First-principles data

Compound; Space group; System; Theory; Remark; Result
SrRh6Ge3Si; P-6m2; neutral Rh vacancy (5-fold site), 33-atom cell; GGA-PBEsol; -; density of states within about 0.4 eV of the Fermi level 0.397 states/eV per atom
TaRu6Al5; No. 65; neutral V_Ru defect (next to 7 Al, 6 Ru and 1 Ta), 36-atom host supercell; r²SCAN; -; density of states within about 0.4 eV of the Fermi level 0.593 states/eV per atom
Pt2AuCu5; No. 139; Pd_Cu defect (next to 8 Cu and 4 Pt), 1/20 substitution; vdW-DF2; -; density of states within about 0.4 eV of the Fermi level 0.404 states/eV per atom
TiTaNb2Co8; No. 115; neutral V_Nb defect, 24-atom host supercell; r2SCAN+rVV10; doubtful; "density of states within about 0.4 eV of the Fermi level 1.087 states/eV per atom; spin polarisation near the Fermi level -19.01 %; net spin moment of the cell 22.42 μB; largest spin moment on one atom 1.635 μB"